First-principles data

B3LYP-D4/C-PCM predicts that the second transition state in the aqueous cleavage of the Si-C bond of SiH-CH2 at a corner of the cage Si4(CH2)6, whose other corners bear H (a cluster model of SiC) by F⁻ (3 further explicit waters, etchant at 1 mol/L, associative path; at this point: Si-C breaks and 2 H transfers) has a Si-C bond distance (bond to the leaving group) of 2.946 Å and a magnitude of the imaginary frequency ν‡ of 284 1/cm.